Relaxed structures from a DFT study of an O vacancy near the interface of HfO2 on GaN(0001)

They can include metastable forms and reference structures, such as a clean host or a free molecule. Learned potentials proposed many of the starting structures, and made any amorphous part.

A periodic cell (Ga150H8Hf72N150O145, charge -2), relaxed in HSE06:
525
Lattice="11.037 11.47 0 -11.92 11.47 0 0.3635 -0.1144 23.3649" pbc="T T T"
N -2.516 2.591 0.073
N -0.473 4.721 0.129
N -6.581 6.378 0.127
N 1.832 7.043 0.121
N -1.227 7.874 0.095
N -10.482 10.259 0.12
N 0.982 10.259 0.121
N -5.2 11.877 0.101
N 6.283 11.883 0.089
N -2.968 14.063 0.094
N -6.127 14.805 0.099
N 5.343 14.834 0.085
N 2.129 15.444 0.12
N -1.657 19.347 0.101
N 0.562 1.573 0.189
N 2.592 3.952 0.184
N 4.924 6.358 0.245
N -4.475 8.629 0.213
N 7.027 8.614 0.245
N -7.308 9.335 0.235
N 4.132 9.307 0.157
N 0.129 13.061 0.178
N -0.936 16.194 0.154
N 1.41 18.496 0.154
N -3.457 5.63 0.264
N -2.15 10.923 0.344
N 9.335 10.917 0.348
N 3.221 12.44 0.348
N -3.895 17.095 0.276
N -8.248 12.43 0.388
Ga 0.564 8.426 0.691
Ga -2.656 9.072 0.725
Ga 2.793 10.579 0.743
Ga -7.517 16.018 0.741
Ga 3.934 16.032 0.716
Ga 0.121 19.9 0.698
Ga -3.105 20.536 0.741
Ga -0.731 2.911 0.811
Ga -3.92 3.78 0.768
Ga 1.299 5.281 0.766
Ga -1.624 6.105 0.806
Ga 5.847 10.018 0.772
Ga -5.633 10.076 0.848
Ga -8.681 10.586 0.772
Ga -3.44 12.312 0.789
Ga 8.047 12.3 0.788
Ga -1.195 14.386 0.806
Ga -4.369 15.253 0.774
Ga 0.824 16.734 0.798
Ga -2.081 17.58 0.819
Ga -4.839 6.854 0.941
Ga 3.543 7.568 0.901
Ga -6.522 13.076 0.89
Ga 4.95 13.076 0.868
Ga -9.672 13.656 0.903
Ga 1.807 13.67 0.889
Ga 3.121 19.07 0.902
Ga -0.339 11.387 0.993
Ga -5.272 18.348 0.951
Ga -0.78 22.844 1
N -3.898 3.809 2.747
N 0.514 8.39 2.708
N -2.594 9.13 2.73
N 2.732 10.662 2.747
N 4.008 16.039 2.72
N 0.079 19.859 2.712
N -3.025 20.606 2.749
N -0.797 3 2.784
N 1.363 5.318 2.756
N -1.695 6.095 2.768
N -4.807 6.848 2.848
N 3.575 7.617 2.83
N -5.647 9.967 2.807
N 5.816 9.967 2.77
N -8.745 10.657 2.772
N -3.448 12.226 2.763
N 8.03 12.229 2.756
N -6.537 12.998 2.826
N 4.937 13.006 2.8
N -9.653 13.713 2.846
N 1.83 13.722 2.829
N -1.237 14.47 2.789
N -4.337 15.279 2.762
N -7.467 16.026 2.75
N 0.922 16.784 2.767
N -2.134 17.569 2.783
N 3.143 19.083 2.83
N -0.372 11.415 2.89
N -5.236 18.319 2.879
N -0.812 22.881 2.898
Ga -2.572 2.531 3.403
Ga 2.698 4.052 3.394
Ga -0.383 4.8 3.398
Ga -3.45 5.581 3.419
Ga 4.901 6.327 3.415
Ga 1.797 7.1 3.397
Ga -1.249 7.888 3.374
Ga -4.344 8.658 3.411
Ga 7.13 8.664 3.397
Ga -7.416 9.412 3.407
Ga 4.062 9.413 3.393
Ga -10.493 10.133 3.429
Ga 0.986 10.134 3.415
Ga -2.167 10.908 3.411
Ga 9.313 10.908 3.417
Ga -5.203 11.735 3.434
Ga 6.268 11.725 3.406
Ga -8.309 12.441 3.413
Ga 3.169 12.44 3.398
Ga -3.013 14.003 3.406
Ga -6.113 14.796 3.402
Ga 5.36 14.798 3.385
Ga 2.259 15.524 3.398
Ga -0.832 16.268 3.406
Ga -3.892 17.054 3.431
Ga 4.453 17.796 3.428
Ga 1.359 18.571 3.4
Ga -1.69 19.36 3.386
Ga 0.506 1.744 3.465
Ga 0.065 13.218 3.46
N 5.367 14.777 5.345
N 0.498 1.759 5.407
N 2.706 4.06 5.364
N -0.385 4.814 5.37
N -3.462 5.588 5.376
N 4.913 6.35 5.375
N 1.813 7.108 5.365
N -1.261 7.88 5.352
N -4.344 8.642 5.371
N 7.134 8.65 5.368
N -7.427 9.399 5.369
N 4.049 9.403 5.358
N 0.957 10.155 5.375
N -2.15 10.921 5.369
N 9.328 10.926 5.373
N -5.213 11.702 5.38
N 6.263 11.706 5.359
N -8.314 12.453 5.369
N 3.163 12.456 5.353
N 0.061 13.229 5.403
N -3.015 13.992 5.378
N 8.46 13.996 5.371
N -6.108 14.773 5.362
N 2.269 15.531 5.362
N -0.823 16.284 5.377
N -3.898 17.057 5.39
N 4.474 17.818 5.377
N 1.376 18.578 5.369
N -1.698 19.351 5.362
N 0.515 21.624 5.387
Ga 2.278 2.266 5.979
Ga -0.818 3.041 6.028
Ga 4.477 4.569 5.983
Ga 1.379 5.327 6.002
Ga -1.694 6.1 6.005
Ga -4.795 6.864 6.005
Ga 6.682 6.868 5.994
Ga 3.585 7.624 5.988
Ga 0.496 8.378 6.011
Ga -2.583 9.144 6.019
Ga 8.893 9.146 6.016
Ga -5.666 9.915 6.002
Ga 5.81 9.919 5.992
Ga -8.753 10.669 5.998
Ga 2.725 10.671 5.989
Ga -0.381 11.432 5.991
Ga 11.096 11.433 5.996
Ga -3.453 12.205 6.012
Ga 8.021 12.206 6.006
Ga -6.544 12.977 5.972
Ga 4.935 12.977 5.959
Ga 1.839 13.735 5.978
Ga -1.257 14.51 6.03
Ga -4.34 15.272 5.997
Ga 7.135 15.272 5.991
Ga 4.038 16.037 5.989
Ga 0.938 16.797 6.006
Ga -2.135 17.571 6.012
Ga 3.144 19.093 5.999
Ga 0.055 19.847 6.02
N 2.279 2.268 7.927
N 4.487 4.57 7.931
N 5.801 9.914 7.944
N -8.76 10.672 7.946
N 2.716 10.677 7.938
N -0.384 11.452 7.947
N 11.095 11.452 7.95
N -6.535 12.962 7.914
N 4.943 12.965 7.903
N 1.84 13.738 7.925
N 7.141 15.269 7.946
N 4.048 16.039 7.935
N -0.81 3.048 8.003
N 1.379 5.331 7.973
N -1.703 6.1 7.972
N -4.802 6.871 7.969
N 6.677 6.873 7.963
N 3.578 7.626 7.955
N 0.485 8.382 7.972
N -2.587 9.154 7.979
N 8.895 9.155 7.978
N -5.674 9.908 7.953
N -3.452 12.192 7.967
N 8.024 12.195 7.962
N -1.249 14.518 8.006
N -4.334 15.268 7.952
N 0.939 16.802 7.977
N -2.142 17.572 7.978
N 3.139 19.093 7.963
N 0.046 19.851 7.98
Ga 2.727 4.048 8.542
Ga -8.302 12.468 8.533
Ga 3.179 12.469 8.532
Ga -6.114 14.745 8.531
Ga 5.365 14.742 8.536
Ga 2.286 15.517 8.546
Ga 0.531 1.75 8.589
Ga -0.383 4.847 8.638
Ga -3.475 5.594 8.584
Ga 4.905 6.355 8.584
Ga 1.819 7.119 8.6
Ga -1.282 7.88 8.641
Ga -4.353 8.658 8.634
Ga 7.125 8.662 8.62
Ga -7.434 9.406 8.597
Ga 4.042 9.409 8.585
Ga 0.941 10.181 8.558
Ga -2.126 10.928 8.635
Ga 9.352 10.929 8.632
Ga -5.228 11.684 8.585
Ga 6.248 11.688 8.579
Ga 0.091 13.22 8.588
Ga -3.029 13.974 8.581
Ga 8.449 13.975 8.578
Ga -0.826 16.318 8.641
Ga -3.917 17.066 8.582
Ga 4.465 17.822 8.596
Ga 1.379 18.59 8.608
Ga -1.725 19.351 8.646
Ga 0.499 21.652 8.563
N 2.76 4.037 10.478
N -3.5 5.588 10.535
N 4.026 9.419 10.54
N 0.933 10.197 10.492
N -5.221 11.67 10.53
N 6.257 11.676 10.524
N -8.282 12.476 10.454
N 3.202 12.478 10.456
N -3.032 13.953 10.549
N 8.448 13.957 10.546
N -6.109 14.727 10.458
N 5.37 14.722 10.465
N 2.318 15.507 10.482
N -3.943 17.06 10.534
N 0.491 21.669 10.496
N 0.56 1.766 10.56
N 4.874 6.357 10.551
N 1.796 7.117 10.582
N -1.292 7.88 10.599
N -4.366 8.674 10.587
N 7.114 8.681 10.572
N -7.449 9.415 10.551
N -2.105 10.937 10.599
N 9.376 10.939 10.596
N 0.12 13.236 10.56
N 4.436 17.823 10.562
N 1.355 18.59 10.589
N -1.735 19.351 10.606
N -0.374 4.858 10.65
N -0.82 16.33 10.653
Ga 2.365 2.265 11.119
Ga -0.809 3.028 11.069
Ga 4.52 4.53 11.118
Ga 1.471 5.281 11.141
Ga 6.662 6.899 11.13
Ga 0.468 8.448 11.116
Ga -8.775 10.718 11.084
Ga 2.704 10.719 11.082
Ga 1.925 13.734 11.12
Ga -1.252 14.5 11.066
Ga -4.374 15.254 11.052
Ga 7.105 15.255 11.056
Ga 4.079 15.997 11.125
Ga 1.025 16.753 11.139
Ga 0.026 19.923 11.122
Ga -4.814 6.892 11.152
Ga 3.562 7.658 11.183
Ga 5.769 9.941 11.25
Ga -0.344 11.451 11.245
Ga -3.482 12.142 11.171
Ga 8 12.144 11.162
Ga -6.53 12.962 11.152
Ga 4.951 12.958 11.17
Ga 3.123 19.126 11.195
Ga -1.777 6.122 11.301
Ga -2.601 9.159 11.334
Ga 8.874 9.163 11.331
Ga -5.708 9.939 11.271
Ga 11.136 11.452 11.252
Ga -2.226 17.595 11.312
O -0.892 2.792 12.915
O 2.074 5.283 12.947
H -2.624 9.252 12.889
H 8.842 9.256 12.886
O -8.982 11.023 12.864
O 2.487 11.034 12.86
O -6.568 12.751 12.948
O -1.338 14.269 12.911
O -4.401 15.157 12.919
O 7.073 15.158 12.923
O -7.126 15.712 12.941
O 4.349 15.698 12.95
O 1.617 16.758 12.944
O 2.49 2.381 13.004
O -5.076 6.889 12.991
O 6.402 6.92 12.967
O 0.626 8.627 12.985
O 4.919 12.728 12.973
O 2.054 13.847 13.007
O 0.189 20.112 12.99
O 0.323 0.093 13.118
O -2.211 6.247 13.074
O 3.385 7.885 13.062
O -5.827 9.921 13.129
O 5.641 9.931 13.106
O -0.122 11.559 13.111
O -3.623 12.093 13.092
O 7.862 12.093 13.078
O -2.676 17.72 13.086
O 2.953 19.339 13.076
Hf 1.539 7.053 13.897
Hf -3.108 13.945 13.917
Hf 8.368 13.945 13.918
Hf 1.088 18.535 13.901
Hf 0.694 1.948 13.979
Hf 0.239 13.416 13.975
Hf -5.043 5.096 14.098
Hf -5.476 16.591 14.065
Hf -6.346 8.04 14.198
Hf 5.132 8.057 14.17
Hf -8.008 12.302 14.163
Hf 3.446 12.312 14.172
Hf -10.26 10.217 14.347
Hf 1.202 10.21 14.329
Hf 3.366 4.363 14.368
Hf 2.899 15.836 14.353
O 4.709 6.067 14.594
Hf -4.602 11.092 14.628
Hf 6.841 11.115 14.596
O 4.267 17.51 14.621
O -0.034 6.003 14.688
O -0.49 17.481 14.681
Hf -2.043 6.199 15.016
O -4.674 9.013 14.996
O 6.776 9.043 14.993
Hf -2.498 17.674 15.031
O -2.505 4.105 15.067
O -10.044 12.285 15.131
O 1.398 12.296 15.15
O 1.04 14.919 15.15
O -2.928 15.584 15.057
O 1.471 3.445 15.158
O -8.397 10.468 15.167
O 3.044 10.483 15.165
O -1.465 13.301 15.341
O -1.046 1.854 15.357
O 2.425 5.931 15.431
O -7.951 14.004 15.448
O 1.974 17.417 15.417
O 1.442 8.305 15.466
O -6.346 11.868 15.528
O -4.172 13.205 15.523
O 7.25 13.179 15.475
O 3.505 14.014 15.453
O -4.498 17.777 15.543
O 0.99 19.786 15.475
O -4.044 6.282 15.559
O 5.095 11.856 15.566
O -5.932 15.577 15.729
O -0.167 10.169 15.8
O 5.554 15.567 15.787
O -0.621 21.657 15.798
O -2.941 10.747 15.862
O 8.475 10.758 15.879
O -7.214 8.381 16.111
O 4.273 8.414 16.093
O -1.792 7.953 16.224
Hf 0.714 4.961 16.329
Hf 0.244 16.426 16.316
O -2.262 19.426 16.26
Hf -3.632 8.899 16.674
Hf 7.789 8.878 16.68
Hf -1.192 11.673 16.68
Hf 10.223 11.662 16.667
Hf -5.936 13.718 16.708
Hf 5.545 13.698 16.723
Hf -2.097 3.169 16.928
O -1.475 5.289 16.859
Hf -7.274 10.399 16.855
Hf 4.14 10.404 16.869
Hf -2.573 14.633 16.913
O -1.918 16.743 16.878
Hf 2.982 7.177 17.012
Hf 2.518 18.598 17.035
O -5.245 10.183 17.144
Hf -9.399 13.655 17.051
Hf 2.049 13.717 17.053
Hf 0.003 8.601 17.186
O 6.159 10.136 17.199
Hf -0.448 20.083 17.193
O 4.562 5.834 17.271
O 1.998 15.859 17.324
O 4.206 17.353 17.337
O 2.408 4.297 17.352
Hf -4.812 5.469 17.416
Hf -5.35 16.957 17.388
O 0.806 1.201 17.495
O 0.78 6.619 17.5
O -0.511 14.984 17.487
O 0.299 18.082 17.47
O -0.092 3.622 17.614
O 0.409 12.635 17.583
O 7.093 14.936 17.568
O -4.419 14.981 17.567
O -8.339 11.995 17.675
O 3.08 12.036 17.683
O -4.56 7.504 17.877
O 6.837 7.508 17.857
O 2.071 8.946 17.856
O 1.591 20.378 17.89
O -2.143 12.925 18.022
O 9.353 12.932 18.035
O 3.946 14.298 18.108
O -7.466 14.361 18.107
O -0.879 10.204 18.186
O -1.341 21.71 18.185
O -5.825 12.399 18.322
O 5.69 12.422 18.373
O -3.307 9.595 18.681
O 8.139 9.575 18.697
O -7.064 9.82 18.839
Hf 3.374 16.187 18.805
O -3.504 17.386 18.819
Hf 3.688 4.777 18.869
Hf -1.07 5.631 18.866
O -3.045 5.814 18.853
O 4.309 10.119 18.918
Hf -1.563 17.21 18.864
O 3.25 6.902 19.086
O -1.009 7.657 19.098
O 2.597 18.184 19.1
O -1.305 19.207 19.113
Hf 0.102 2.268 19.177
O 2.225 2.463 19.232
Hf -5.135 10.605 19.187
Hf 6.345 10.586 19.195
Hf -0.413 13.761 19.174
O 5.418 16.305 19.24
O -6.097 16.446 19.232
O 1.602 14.327 19.312
O -1.421 3.705 19.615
Hf 3.883 12.489 19.636
Hf -7.623 12.742 19.61
O -1.824 15.27 19.568
Hf -3.599 7.61 19.705
Hf -8.646 8.977 19.743
Hf -4.164 19.088 19.749
Hf 2.834 8.924 19.765
Hf -1.853 10.498 19.953
Hf 9.625 10.498 19.951
O 1.85 5.019 20.138
O 6.18 8.822 20.341
O -0.521 12.048 20.28
O -0.12 0.625 20.353
O 2.346 10.742 20.441
O -9.169 10.762 20.376
O 7.905 11.633 20.438
O -3.57 11.656 20.434
O -5.05 8.932 20.45
O -6.285 13.994 20.625
O -6.224 11.573 20.733
O 5.105 13.951 20.707
O 1.329 7.928 20.801
O 5.297 11.525 20.805
O 0.887 16.633 20.84
O 0.921 19.416 20.906
O -2.913 20.201 20.938
O 4.042 4.499 21.007
O -2.435 8.725 20.968
O 3.445 16.176 20.951
O -1.836 17.413 21.048
O -1.233 5.863 21.056
O -7.477 7.961 21.131
Hf 5.702 15.849 21.141
Hf -5.806 15.963 21.107
O 0.291 3 21.224
O -4.599 6.463 21.175
O -4.994 17.949 21.243
Hf -0.609 7.855 21.287
O -0.355 9.906 21.277
O 2.491 13.002 21.278
O -0.298 14.326 21.274
O -3.957 14.909 21.279
O 7.494 14.894 21.274
Hf -1.081 19.347 21.296
O -0.804 21.391 21.276
Hf 2.797 6.52 21.379
O -8.949 13.027 21.393
Hf 1.651 14.842 21.434
Hf 2.202 17.936 21.43
Hf 2.263 3.475 21.459
Hf 6.662 12.825 21.52
Hf -4.831 12.857 21.501
Hf -1.457 3.909 21.649
Hf -10.493 11.493 21.635
Hf 0.97 11.45 21.626
Hf -1.956 15.436 21.636
Hf 5.516 7.889 21.983
Hf -5.701 8.025 22.069
H -3.22 5.745 22.641
H -1.672 10.8 22.7
H 9.82 10.785 22.706
H -7.936 12.435 22.737
H 3.54 12.441 22.698
H -3.673 17.237 22.66
